Calculated properties

N substituting for S (site 3 of 5) in NbW3S5Te3 [P3m1] (1 in 15) was studied in r²SCAN+D3(BJ), where its ΔE_sub equals 1.92 eV.